DFT results

InGaZnO4 in a low-density amorphous state at 5.24 g/cm³, Zn atom (bonded to 4 O; 2.16 Å from the defect) at an O vacancy (charge +2; the missing O was bonded to 2 In and 2 Zn; nearest metals In at 2.0 Å, Zn at 2.2 Å, Zn at 2.3 Å, Ga at 3.4 Å and Ga at 3.8 Å) by HSE06 on r²SCAN geometries (remark: such values missed their lab check; a learned potential made the glass; includes a lasting rearrangement of the glass) => C_Q(⁶⁷Zn) 39.9 MHz